| formula | symmetry | system | theory | remark | result |
|---|---|---|---|---|---|
| amorphous In-Zn-O with In:Zn = 1:1 | - | Zn atom (bonded to 4 O; 3.80 Å from the defect) at an O vacancy holding one H (charge +1; as H on metal; the missing O was bonded to 4 In; nearest metals In at 2.1 Å, In at 2.2 Å, In at 2.8 Å, Zn at 3.2 Å and In at 3.2 Å) | DFT (r2SCAN) | such values missed their lab check; a learned potential made the glass; includes a lasting rearrangement of the glass; the sign means little, as η is near 1 | ⁶⁷Zn quadrupolar coupling constant C_Q 15.2 MHz; asymmetry parameter η of the electric field gradient tensor 0.95 |
| CH₃CHCH₂ + O → CH₂CHCH₂ + OH reaction with all species adsorbed on Cu(111) | - | - | harmonic transition-state theory on rev-vdW-DF2 | this method missed its lab check on barriers; a lower minimum lies just before the saddle | 200 °C forward rate constant per site at unit coverages, log10(k/s⁻¹) 9.1; 300 °C forward rate constant per site at unit coverages, log10(k/s⁻¹) 9.7; 400 °C forward rate constant per site at unit coverages, log10(k/s⁻¹) 10.1 |
| t-ZrO₂ (101) slab in vacuum (P42/nmc, 5 cation layers) | - | orientation referred to a 3.6 Å × 3.6 Å × 5.2 Å cell, in-plane strain εxx = εyy = +3%, uncovered faces | one-shot HSE06 on r2SCAN+rVV10 orbitals and geometries | this method missed its lab check; it may have no barrier to the lower form; only metastable; the k-mesh can miss a band edge | IP (bulk VBM, average of both sides) 8.07 eV |
| the gas-phase dissociative ionization e⁻ + Hf(NHMe)(OMe)3 → Hf(OMe)3⁺ + NHMe + 2 e⁻ | - | - | r2SCAN-D4//ωB97X-D3(BJ) | not checked against measurements | 0 K thermochemical limit for the reaction 9.91 eV |
| gaseous WO2H | - | name: hydridodioxotungsten | B2GP-PLYP-D3(BJ)//ωB97X-D3(BJ) | not checked against measurements | VIE 9.23 eV; adiabatic ionisation energy 8.77 eV; EA (vertical) 1.67 eV |
| amorphous InGaZnO4 | - | Zn atom (neighbours O at 1.97, 2.05 and 2.18 Å; H at 1.72 and 1.77 Å; nearest metal Zn at 2.69 Å; 1.7 Å from the defect) at an O vacancy holding two H (charge 0; as two H on metals; the missing O was bonded to 1 Ga and 3 Zn; nearest metals Zn at 1.7 Å, Zn at 1.9 Å, Zn at 2.5 Å, Ga at 3.1 Å and In at 3.4 Å) | LAK ΔSCF on r2SCAN geometries | not checked against measurements; a learned potential made the glass | Zn 2p core-level shift (CLS) from the mean Zn binding energy in the pristine film 0.08 eV |
| cubic AlAs | F4̄3m, #216 | sheared along [11̄0] on (111), cell otherwise free to relax | DFT (PBEsol) | the same calculation in r2SCAN missed its lab check | theoretical shear strength at the first true-stress peak 5.56 GPa |
| the reaction C2H6* → C2H5* + H* on Si-terminated MnP-type RhSi(011) (axes b < a < c) | - | - | r2SCAN+rVV10//rev-vdW-DF2 | the same calculation in rev-vdW-DF2 missed its lab check | activation energy from the adsorbed reactant 1.08 eV; saddle-point energy with respect to the gaseous reactant 0.78 eV |
| midpoint configuration between AbC AcB and AbC BaC in antiparallel-stacked bilayer PtS₂ | - | compressive normal stress of 2 GPa across the layers, letters run bottom to top, capital letters denote anions | r2SCAN+rVV10 | not checked against measurements | energy (enthalpy) with respect to AbC AcB stacking 39.42 meV per unit cell; van der Waals gap (distance between facing atomic planes) 2.802 Å |
| the transition state of the gas-phase abstraction SiH3N(CH3)2 + OH → SiH2N(CH3)2 + H2O | - | doublet path | ωB97X-D3(BJ) | - | length of the breaking Si–H bond 1.53 Å; Mayer bond index of the breaking Si···H bond 0.82; length of the developing oxygen–hydrogen bond 1.66 Å; Mayer's bond order for the nascent oxygen-hydrogen bond 0.16 |
| OH-terminated amorphous SiO₂ (4.1 OH nm⁻²) | - | reaction [C2F3O2]* + Ru(EtCp)2 → EtCp* + [C2F3O2]Ru(EtCp) (Ru(EtCp)2 = bis(ethylcyclopentadienyl)ruthenium) at a full inhibitor layer of CF3COOH (bound by CF3COOH + OH* → C2O2F3* + H2O; 3.4 per nm²), 1.45 nm² supercell | ωB97M-V//r2SCAN+rVV10 | not checked against measurements; crowded by its periodic images; from a constrained structure, not a true saddle; one patch of a glass that a learned potential made; the slab has a lower form | activation energy Ea referenced to the adsorbed state 3.52 eV |
| gas-phase ion-pair formation e⁻ + AlHEt2 → AlHEt⁺ + C2H5⁻ + e⁻ | - | - | B2GP-PLYP-D3(BJ)//ωB97X-D3(BJ) | not checked against measurements | 0 K thermochemical limit for the reaction 9.98 eV |
| gaseous AlH(tBu) | - | name: (tert-butyl)hydridoaluminium | ωB97M-V//ωB97X-D3(BJ) | - | Al(3p) character of the attached electron's orbital at the anion's equilibrium geometry 50 %; Al(3s) character of the attached electron's orbital at the anion's equilibrium geometry 27 %; C(2p) character of the attached electron's orbital at the anion's equilibrium geometry 9 %; H(1s) character of the attached electron's orbital at the anion's equilibrium geometry 8 %; residual weight of the relaxed anion's extra-electron orbital after projecting out the occupied free-atom shells 4 %; RMS radius of the excess-electron orbital in the relaxed anion 2.2 Å |
| the aqueous conversion of [Mg(HO2)(H2O)5]⁺ (octahedral, singlet, ligand bound by 1 O, protonated at O) to [Mg(HO2)(H2O)4]⁺ (octahedral, singlet, ligand bound by 1 O and 1 OH, protonated at coordinated O) | - | balanced by liquid water; ligand, in any protonation state: peroxide | PBE0-D3(BJ)/SMD//B3LYP-D4 with no outer waters | not checked against measurements | standard Gibbs free energy change at 25 °C 2.8 kJ/mol |
| amorphous In-Ga-Zn oxide (In:Ga:Zn = 1:4:1) | - | O atom (bonded to 1 In and 3 Ga; 2.84 Å from the defect) at an O vacancy (charge 0; the missing O was bonded to 3 Ga; nearest metals Ga at 1.6 Å, Ga at 1.7 Å, Ga at 2.4 Å, Ga at 2.8 Å and Ga at 3.2 Å) | HSE06 on r2SCAN geometries | such values missed their lab check; a learned potential made the glass | ¹⁷O quadrupolar coupling constant C_Q -1.16 MHz |
| the reaction Ru(PhEt)(chd)* → Ru(chd)* + PhEt* on Ru(0001) | - | PhEt: ethylbenzene, chd: 1,3-cyclohexadiene | RPBE//rev-vdW-DF2 | the path may rise further; only an estimate, as no saddle converged | saddle-point energy with respect to the gaseous reactant 2.11 eV |